Calculated properties

According to r2SCAN, an O atom (neighbours Ga at 1.86 Å (which has 4 O), Zn at 1.99 Å (4 O), Zn at 2.03 Å (4 O), In at 2.34 Å (6 O); 2.31 Å from the defect) at interstitial H (charge 0; as H on metal; nearest metals Zn at 1.7 Å, In at 1.9 Å, Ga at 2.8 Å, Zn at 2.8 Å and In at 2.9 Å) in amorphous InGaZnO4 (remark: a learned potential made the glass; the structure isn't a minimum in HSE06; this form is never the stable one in HSE06) has a ¹⁷O a_iso of -33.7 MHz, a smallest-magnitude principal value of the ¹⁷O hyperfine tensor of -10.0 MHz, an oxygen-17 principal hyperfine parameter A of intermediate magnitude of -10.1 MHz and a largest-magnitude principal component of the oxygen-17 hyperfine interaction of -81.0 MHz.
At the r2SCAN level, an O atom (neighbours Zn at 1.93 Å (which has 3 O), Zn at 1.97 Å (4 O), Zn at 2.02 Å (4 O), Zn at 2.16 Å (4 O); 5.0 Å from the defect) at an O vacancy holding one H (charge 0; as H on metal; the missing O was bonded to 1 Ga and 3 Zn; nearest metals Ga at 1.8 Å, Zn at 2.0 Å, Zn at 2.0 Å, Zn at 2.6 Å and In at 3.3 Å) in amorphous In-Ga-Zn-O (In:Ga:Zn = 1:3:6) (remark: not checked against measurements; a learned potential made the glass; this form is never the stable one in HSE06) shows a ¹⁷O a_iso of -59.7 MHz, a smallest-magnitude principal value of the ¹⁷O hyperfine tensor of -47.6 MHz, an oxygen-17 principal hyperfine parameter A of intermediate magnitude of -47.8 MHz and a largest-magnitude principal component of the oxygen-17 hyperfine interaction of -83.6 MHz.
At the HSE06 on r²SCAN geometries level, an O atom (neighbours Ga at 1.87 Å (which has 4 O), In at 2.10 Å (4 O), In at 2.25 Å (6 O); 3.1 Å from the defect) at an O vacancy holding one H (charge 0; as H on metal; the missing O was bonded to 2 In, 1 Ga and 1 Zn; nearest metals In at 1.9 Å, In at 2.0 Å, In at 2.6 Å, In at 2.8 Å and Ga at 3.4 Å) in amorphous In-Ga-Zn-O (In:Ga:Zn = 2:3:1) (remark: not checked against measurements; a learned potential made the glass; this form is never the stable one in HSE06) shows a ¹⁷O a_iso of -75.0 MHz, a smallest-magnitude principal value of the ¹⁷O hyperfine tensor of -58.0 MHz, an oxygen-17 principal hyperfine parameter A of intermediate magnitude of -58.0 MHz and a largest-magnitude principal component of the oxygen-17 hyperfine interaction of -107 MHz.
At the HSE06 on r²SCAN geometries level, an O atom (neighbours Ga at 1.85 Å (which has 4 O), Zn at 1.94 Å (4 O), In at 2.31 Å (7 O), In at 2.48 Å (6 O); 2.56 Å from the defect) at interstitial H (charge 0; as H on metal; nearest metals Zn at 1.7 Å, Zn at 2.8 Å, Ga at 2.9 Å, In at 3.2 Å and In at 3.3 Å) in amorphous In-Ga-Zn oxide (In:Ga:Zn = 2:1:2) (remark: a learned potential made the glass; the structure isn't a minimum in HSE06; this form is never the stable one in HSE06) shows a ¹⁷O a_iso of -30.2 MHz, a smallest-magnitude principal value of the ¹⁷O hyperfine tensor of -13.2 MHz, an oxygen-17 principal hyperfine parameter A of intermediate magnitude of -13.3 MHz and a largest-magnitude principal component of the oxygen-17 hyperfine interaction of -64.0 MHz.